Computed values

Q: What does HSE06 hybrid DFT give for N_2O≡Si dangling bond near the Si(001)/Si4O5N2 interface (1.9 Å into the amorphous Si4O5N2 from interface 1, total charge 0, reaction: Si• + HF → Si-F + H) (remark: one path at one site in one model; the bonds that change differ from those named; the released atom ends up bonded, not free; may include a change elsewhere in the stack; not checked against measurements)?
A: The energy of the initial state relative to the neutral dangling bond alone and HF in the gas is -0.26 eV, the energy of the transition state relative to the neutral dangling bond alone and HF in the gas is 0.83 eV and the reaction energy from separated reactants to separated products is -0.73 eV.

Q: What does r2SCAN meta-GGA give for N at the Σ13 (510)[001] symmetric tilt grain boundary in fcc Cu (one solute atom per 0.98 nm²) (remark: this method missed its lab check)?
A: The segregation energy from an interstitial site in bulk Cu (negative if bound) (most stable site) is -1.08 eV.

Task: estimate the r2SCAN meta-GGA result for platinum on the gallium site in IGZO (P2/m) (Ga and Zn ordered in rows, charge -1, atom: O with 2 Zn at 1.89 Å and 1 Ga at 1.90 Å, 2.7 Å from the defect).
Answer: Bader charge of O (ground state) -1.27 e and change in the Bader charge of O (from the perfect crystal) 0.03 e

Task: estimate the r2SCAN+rVV10 result for boron on the sulfur site in ordered GeSe0.75S0.25 (P-1) (alloy with ordered site occupancies).
Answer: distance from the B atom to its nearest neighbour, Ge (charge +1) 2.03 Å, displacement of the B atom from the lattice site (charge +1) 1.16 Å, distance from the B atom to its nearest neighbour, Ge (charge -1) 2.12 Å, displacement of the B atom from the lattice site (charge -1) 0.22 Å, distance from the B atom to its nearest neighbour, Ge (charge -2) 2.12 Å and displacement of the B atom from the lattice site (charge -2) 0.20 Å

Q: What does optB88-vdW//rev-vdW-DF2 give for an adlayer of NO on Rh(211) (1.07 nm² cell)?
A: The mean adsorption energy per adsorbate (negative if bound) (0.9 per nm²) is -2.83 eV, the mean adsorption energy per adsorbate (negative if bound) (3.7 per nm²) is -2.78 eV, the mean adsorption energy per adsorbate (negative if bound) (5.6 per nm²) is -2.70 eV, the mean adsorption energy per adsorbate (negative if bound) (7.5 per nm²) is -2.63 eV, the mean adsorption energy per adsorbate (negative if bound) (9.4 per nm²) is -2.53 eV and the mean adsorption energy per adsorbate (negative if bound) (11.2 per nm²) is -2.44 eV.

Task: estimate the LAK on r2SCAN geometries result for Si (Fd-3m) doped with 1.56 at.% substitutional In (7.7×10²⁰ cm⁻³) (neutral dopants in a periodic supercell, undoped r2SCAN lattice parameters, without SOC) (remark: not checked against measurements).
Answer: dopant scattering potential for holes (rms matrix element times cell volume, between states 0.58 Å⁻¹ apart and 0.29 eV from the band edge) 140 eV Å³

Q: What does HSE06 hybrid DFT give for Re on Si's site in alpha-quartz SiO2 (P3221) (net spin 1 μB at charge 0 and 2 μB at charge -1, in a metastable form at charge -1) (remark: such barriers missed their lab check, and real ones can be far lower)?
A: The Marcus capture barrier (electron capture at charge 0) is 0.05 eV.

Task: estimate the HSE06 on r2SCAN geometries result for a Ga atom (bonded to 4 O; 3.27 Å from the defect) at interstitial H (charge -1; as a hydroxyl; nearest metals Ga at 2.3 Å, Ga at 2.5 Å, Ga at 2.6 Å, Ga at 2.9 Å and Ga at 3.2 Å) in amorphous Ga2O3 (remark: such values missed their lab check; a learned potential made the glass; metals trap two of the electrons, and in HSE06 such forms are almost never as stable as charge +1; includes a lasting rearrangement of the glass).
Answer: quadrupole coupling C_Q of ⁷¹Ga 22.4 MHz

Task: estimate the scalar-relativistic ωB97M-V result for a free pair of neutral titanium and cobalt atoms (vs. Ecm, classical scattering on the repulsive part of V(r), lowest state found) (remark: not checked against measurements).
Answer: momentum-transfer cross section (at 100 eV) 2.86 Å², momentum-transfer cross section (at 300 eV) 1.79 Å², momentum-transfer cross section (at 1000 eV) 0.995 Å² and momentum-transfer cross section (at 3000 eV) 0.509 Å²

Q: What does r2SCAN+rVV10 give for an unsupported (111) thin film of fluorite-structured CeO2 (Fm-3m) with 6 cation layers (bare surfaces) (remark: not checked against measurements)?
A: The mean bond length of O bound to 3 cations (at the surface) is 2.34 Å, the mean Bader charge of O bound to 3 cations (at the surface) is -1.19 e, the mean bond length of O bound to 4 cations (at the surface) is 2.34 Å and the mean Bader charge of O bound to 4 cations (at the surface) is -1.18 e.

Task: estimate the HSE06 hybrid DFT result for Zn on C's site in 4H-SiC (P63mc) (on the 2b site with 4 Si neighbours at a mean 1.88 Å).
Answer: distance from the Zn atom to its nearest neighbour, Si (charge -2) 2.10 Å and displacement of the Zn atom from the lattice site (charge -2) 0.01 Å

Task: estimate the binary-encounter-Bethe (BEB) theory on Hartree-Fock orbitals with an ωB97M-V threshold result for gaseous Rh(Me-amd)(CO)2 (name: dicarbonyl(N,N'-dimethylacetamidinato)rhodium) (remark: not checked against measurements; Hartree-Fock's electronic state may differ from DFT's).
Answer: total electron-impact ionization cross section at 50 eV 21.7 Å², total electron-impact ionization cross section at 70 eV 23.7 Å², total electron-impact ionization cross section at 100 eV 23.8 Å², total electron-impact ionization cross section at 200 eV 19.7 Å², total electron-impact ionization cross section at 500 eV 12.0 Å² and total electron-impact ionization cross section at 1000 eV 7.38 Å²